* AgTi (space group P4/nmm): DFT-PBEsol resistivity ρ at 300 K 15.6 μΩ·cm